{"compound": "VNiGe", "space_group": "Pnma", "method": "DFT-r2SCAN", "a-axis lattice constant [Å]": 6.122, "lattice constant b [Å]": 3.537, "cell parameter along the c axis [Å]": 7.101, "density [g/cm3]": 7.872, "average nearest-neighbor distance [Å]": 2.384, "shortest interatomic distance involving Ni [Å]": 2.296}
{"compound": "Ga2InPAs2", "space_group": "P3m1", "system": "+3% isotropic strain within the (0001) plane", "method": "DFT-HSE06", "a-axis lattice constant [Å]": 4.187, "cell parameter along the c axis [Å]": 19.74, "density [g/cm3]": 4.820, "average nearest-neighbor distance [Å]": 2.471, "shortest bond length from As to its first coordination sphere [Å]": 2.466, "longest As–X distance (X = first-shell neighbor) [Å]": 2.637}